## calcium aluminum arsenide Ca₃Al₂As₄ [C2/c]
DFT-r2SCAN results
density: 3.61 g/cm³
energy above competing phases: -23 meV/atom
cohesive energy: 3.92 eV/atom
expt.: density 3.71 g/cm³ (X-ray density, X-ray diffraction)